Simulation summary

compound, symmetry, case, theory, remark, result
first reaction intermediate formed when the HF2⁻ ion cleaves the Ge-Si bond of Ge(SiH3)(OH)2-SiH3 (a model cluster for SiGe) in aqueous solution, -, "6 further explicit waters, etchant at 1 mol/L, associative path; at this point: adduct", ωB97M-V/SMD//B3LYP-D4, -, Wiberg bond index of the Ge–Si bond to the leaving group 0.94; IAO-derived charge of the germanium center 0.85 e; intrinsic atomic orbital (IAO) charge of the departing silicon 0.42 e; Wiberg bond index (WBI) for the new Ge-F bond 0.20
2H-phase WS2 (P63/mmc) with 2.08% Sb-for-S substitution (dopant concentration 7.7×10²⁰ cm⁻³), -, "layered bulk crystal, periodic neutral dopants, pristine r2SCAN+rVV10 cell, no SOC", r2SCAN on r2SCAN+rVV10 geometries, not checked against measurements, EC at 0.25 of K→H minus E_CBM (undoped host) 0.168 eV; change in the conduction valley energy at 0.25 of the K→H path relative to the band edge due to doping 0.047 eV
Al3Sc, Pm-3m, "L1_2 structure, uniaxial tension along [221], all other stress components relaxed", DFT (r2SCAN), -, Al-Sc bond length (most elongated bond of this type) under a tensile strain of 12.5% 3.248 angstrom; Al-Sc bond length (most elongated bond of this type) under a tensile strain of 15% 3.330 angstrom; Al-Sc bond length (most elongated bond of this type) under a tensile strain of 17.5% 3.409 angstrom; Al-Sc bond length (most elongated bond of this type) under a tensile strain of 20% 3.494 angstrom; Al-Sc bond length (most elongated bond of this type) under a tensile strain of 22.5% 3.640 angstrom
"cubic rocksalt (B1) GaN with beryllium and silicon substituting 8.33% and 8.33% of the cations, respectively", -, "stress-free, Ga40Be4Si4N48 SQS supercell, one configuration", DFT (PBEsol), the same calculation in r2SCAN+rVV10 missed its lab check, energy relative to the wurtzite-type (B4) structure 826.7 meV per formula unit
splitting of surface-bound CH3CH2OH into surface-bound CH3CHOH and H on the molybdenum (110) surface already carrying 2.3 cyclopentadienyl ligands per square nanometer, -, in-plane cell area 1.75 nm², r2SCAN+rVV10//rev-vdW-DF2, the same calculation in rev-vdW-DF2 missed its lab check on clean surfaces' barriers, "forward barrier Ea,fwd, referenced to the adsorbed reactant 0.82 eV; reverse activation barrier from the separately adsorbed products 1.38 eV"
2H-AlN, -, "Tc_Al defect, charge +1, spin 1/2, about Cs symmetry, nucleus: Al with 4 N at 1.86 to 1.95 Å, 2.93 Å from the atom with the most spin", hybrid DFT (HSE06), the isotropic part lacks core polarization, smallest-magnitude principal value of the ²⁷Al hyperfine tensor 26.5 MHz; intermediate-magnitude principal value of the ²⁷Al hyperfine tensor 27.3 MHz; principal ²⁷Al hyperfine coupling of largest magnitude 33.8 MHz
amorphous In-Ga oxide (In:Ga = 1:2), -, "O atom (bonded to 1 In and 2 Ga; 3.67 Å from the defect) at an O vacancy (charge +2; the missing O was bonded to 3 Ga; nearest metals Ga at 1.8 Å, Ga at 2.1 Å, Ga at 2.8 Å, In at 3.1 Å and Ga at 3.5 Å)", HSE06 on r2SCAN geometries, such values missed their lab check; a learned potential made the glass, ¹⁷O quadrupole coupling C_Q (eQV_zz/h) 4.96 MHz
zinc blende GeSi, -, "Ag_Ge defect, ordered model, q = -1, without phonon-carrier scattering", HSE06 (partly with r2SCAN force constants) + T-matrix and Boltzmann transport, "the same calculation in r2SCAN missed its lab check on dopants that give free carriers; rough, as its electronic state depends on the k-points; the real, disordered material conducts heat much less well; the force constants are rough", "kL (300 K, defect conc. 1e17 cm⁻³) 130 W/(m·K); phonon thermal conductivity at 300 K and a defect density of 1 × 10¹⁸ cm⁻³ 113 W/(m·K); phonon thermal conductivity at 300 K and a defect density of 1 × 10¹⁹ cm⁻³ 74.1 W/(m·K); κL at 300 K with 1 × 10²⁰ defects/cm³ 31.1 W/(m·K)"
baddeleyite (ZrO2), -, "W_Zr defect, charge 0, spin 1, about C1 symmetry, nucleus: W with 7 O at 2.02 to 2.20 Å, part of the defect and with the most spin", DD-PBE0 on HSE06 geometries, "transition-metal guests' couplings missed their lab check; the orbital term is left out, and may be large; the isotropic part lacks core polarization", ¹⁸³W anisotropic HFCC (A∥ − A_iso)/2 9.58 MHz
a-In–Ga–Zn–O with cation ratio In:Ga:Zn = 5:1:6, -, "O atom (bonded to 2 In and 2 Zn at 2.02 to 2.23 Å), defect-free quenched configuration #7", DFT (r2SCAN), such values missed their lab check; a learned potential made the glass, ¹⁷O quadrupole coupling C_Q (eQV_zz/h) 3.56 MHz; quadrupole asymmetry parameter η 0.58
"gas-phase dissociative electron attachment e⁻ + Co(MeCp)(C4H6) → Co(MeCp)⁻ + 1,3-C4H6", -, ligand: butadiene, B2GP-PLYP-D3(BJ)//ωB97X-D3(BJ), not checked against measurements, 0 K thermochemical threshold energy 2.73 eV
CuAl2, I4/mcm, "randomly placed interstitial B atoms, concentration of 2.9 per 100 host sites", DFT (PBEsol), the interstitials may not be on their most stable site, mass density 4.47 g/cc; ΔV/V0 vs. the defect-free crystal with equal site count (uncertainty ≥ 0.5 percentage points) 1.5 %
Ni, Fm-3m, "kink in the A step (close-packed, with a square microfacet) on the (111) surface, calculated on vicinal (659) with 8.1 Å wide terraces and a kink–kink distance of 8.6 Å, no reconstruction", DFT (PBEsol), -, "decrease in kink formation energy upon structural relaxation 23 meV; number of missing neighbors within 2.94 Å per kink, in excess of those of the straight step 1"
amorphous Ga2O3, -, "O atom (bonded to 3 Ga at 1.80 to 1.99 Å), defect-free quenched configuration #5", HSE06 on r2SCAN geometries, such values missed their lab check; a learned potential made the glass, ¹⁷O quadrupole coupling C_Q (eQV_zz/h) 3.47 MHz
Hf(MeCp)2Me(OMe) adsorbed on bare Ru(0001), -, "molecular adsorbate, areal density 0.63 nm⁻²", rev-vdW-DF2, "partly dissociated, with a bond stretched by over 18%; at best metastable, as a reacted form is lower in r2SCAN+rVV10", shortest bond from adsorbate Hf to surface Ru 2.69 angstrom
bare (111)-oriented Ir, -, "loss peak (mostly the antisymmetric C-H stretch of CH3 bonded to Si) in the infrared difference spectrum (after less before, reacting groups only, field normal to the surface, 20 cm-1 line width) of the step Cl* + SiMe3* → SiMe3Cl (earlier: SiMe3Cl dissociates at its bond to Cl), in-plane cell area of 1.0 nm²", r2SCAN+rVV10, such values missed their lab check in r2SCAN+rVV10; the product may have lower forms, harmonic vibrational frequency 3062 cm⁻¹
antipolar orthorhombic (Pbca) HfO2 with Sc on 12.5% of the cation sites and Mo on 6.25% of the cation sites, -, "stress-free, one quasi-random Hf26Sc4Mo2O64 cell", HSE06 on r2SCAN+rVV10 geometries, not checked against measurements, calculated E_gap (counting any defect levels) 2.96 eV
Zr diffusion along the coincidence interface of Cu(111) with C-terminated 3C-SiC(-1-1-1), -, "near-coincidence 13:9 cell, rotated through 13.9°, SiC layer under -1.4% and -1.4% in-plane strain", DFT (r2SCAN), this method missed its lab check; an idealized interface, "relative energy of substitutional Zr, referenced to the most stable Zr state there 0.00 eV; relative stability of the Zr_Cu–V_Cu pair (energy above the most stable Zr state there) 0.04 eV"
O vacancy with added H near the interface of orthorhombic Hf0.5Zr0.5O2(100) on amorphous SiO2, -, "1.8 Å deep in the o-phase Hf0.5Zr0.5O2, relative to interface 2", hybrid DFT (HSE06), one site in one model; this method missed its lab check, "one third of the trace of the 91Zr hyperfine tensor A, atom with the most spin, charge state 0 90.1 MHz"
the reaction SiH4* + F* → SiH3* + HF* on Si-terminated TaSi2(10-12) precovered with 15.7 F per nm², -, 1.53 nm² cell, RPBE//rev-vdW-DF2, "the surface itself rearranges; the layer rearranges into a lower form than its reference; the layer has a lower arrangement that the search missed; the search may have missed a lower arrangement of the layer; may include a further rebuilding of the surface; a lower path, on which other bonds change too, may exist", reverse activation barrier from the separately adsorbed products 1.67 eV
cubic Y2O3, -, "Ni_Y defect, on Y bonded to 6 O at 2.28 Å on average, magnetization 0 μB per cell at charge +1 and 1 μB per cell at charge 0", HISS, a lower electronic state was found; such values missed their lab check, emission linewidth at 0 K for electron capture by the +1 charge state 0.55 eV
cubic ZnS, -, "nearest-neighbor V_S–V_Zn pair, most favourable atomic arrangement for each defect charge", DD-r2SCAN, not checked against measurements, "trace of the relaxation volume tensor for q = -2, EF at the VBM -29.7 Å^3; relaxation volume at charge -2, Fermi level at the bottom of the conduction band -49.5 Å^3; change in formation energy per unit tensile biaxial strain in the (001) plane for charge state -2 with the Fermi level at the valence band maximum 119 meV/%; rate of change of the formation energy with uniaxial-stress tensile strain along [110], q = -2, Fermi energy at the valence band edge, lowest value over orientations 38 meV/%; max. dE_f/dε over orientations (uniaxial stress ∥ [110], tensile ε > 0, q = -2, EF = E_VBM) 83 meV/%"
rearranged form of amorphous Al2O3 with F, -, "one impact of a neutral 15 eV Ar atom, incident along the normal, on a line that passes 1.32 Å from F 0.7 Å above the top and 1.45 Å from Al 0.5 Å below the top, slab at 0 K, depths below the host's highest atom, negative above it", r2SCAN molecular dynamics, "one trajectory, not a mean; a learned potential made the glass", depth of the impinging particle after 1.3 fs of simulation time -3.66 angstrom; depth of the impinging particle after 8.9 fs of simulation time -3.01 angstrom; depth of the impinging particle after 16.7 fs of simulation time -2.36 angstrom; depth of the impinging particle after 24.9 fs of simulation time -1.72 angstrom; depth of the impinging particle after 34.3 fs of simulation time -1.11 angstrom; depth of the impinging particle after 44.7 fs of simulation time -0.55 angstrom
α-cristobalite SiO2(101) slab with single (Q3) silanols at a coverage of 4.9 nm⁻², -, "O atom (in C2H7O3Si; bonded to C and Si; one of 2 alike) of the adsorbed product of the step O-Si(nPr)(OMe)2* + H2O → O-Si(OH)(OMe)2* + C3H8 (earlier: Si(nPr)(OMe)3 binds at O-H and loses OMe as MeOH), adsorbate coverage of 0.61 per nm²", PBEsol ΔSCF on r2SCAN+rVV10 geometries, not checked against measurements; the product may have lower forms, core-level O 1s binding-energy shift (relative to O bonded to C and Si in gaseous Si(nPr)(OMe)3) 0.40 eV